Simulation summary

1. a free-standing (111) film of 3 cation layers cut from polar orthorhombic (Pca21) ZrO2, polar axis c, with 4 × (O replaced by 2 F) on each face per 46 Å² cell: one-shot HSE06 on r2SCAN+rVV10 orbitals and geometries (remark: not checked against measurements; it may have no barrier to the lower form; only metastable) ionization energy shift with respect to the bare film (referenced to the bulk band edge, average of both faces) 2.23 eV
2. unsupported 6-cation-layer HfO2 (010) slab cleaved from the antipolar Pbca phase, indexed with a = 10.0 Å, b = 5.2 Å, c = 5.0 Å, coverage of 2 H2O per 50 Å² on each surface: one-shot HSE06 on r2SCAN+rVV10 orbitals and geometries (remark: not checked against measurements; sensitive to the arrangement of H) ionization energy shift with respect to the bare film (referenced to the bulk band edge, average of both faces) -2.08 eV
3. a free-standing (101) film of 8 cation layers cut from polar orthorhombic (Pca21) Hf0.5Zr0.5O2, polar axis c, Hf and Zr in alternate planes, 1×2 cell, with 1 × (OH⁻ added on the positive face and H⁺ added on the negative face) per 74 Å² cell: one-shot HSE06 on r2SCAN+rVV10 orbitals and geometries (remark: not checked against measurements; sensitive to the arrangement of H) ionization energy shift with respect to the bare film (referenced to the bulk band edge, average of both faces) -0.13 eV